Computed values

OFR2 run on Sc5SiSe4S (C2/m) (remark: doubtful: it includes the strain energy of another functional's geometry) finished: energy relative to the composition-weighted average of Sc5SiSe5 and Sc5SiS5 in their C2/m forms = 4.079 meV/atom